{"formula": "Co4Rh4IrBe3", "sg": "P4/mmm, #123", "xc": "r2SCAN", "maximum on-site magnetic moment [μ_B]": 2.22, "J_s [T]": 0.00, "abs(P(E_F)) [%]": 0.00, "energy advantage of parallel spin alignment over the best alternative arrangement [meV per magnetic atom]": -6.8}